* HfZrN (P3m1): r2SCAN unscreened Drude plasma energy 3.92 eV, minimum Drude plasma frequency over polarization directions 3.83 eV, lowest plasmon energy 16.36 eV, solar absorptance of an opaque sample 51 %, luminous transmittance T<sub>lum</sub> for a 10 nm thin film 30 %, spectral width of the hyperbolic regime 0.00 eV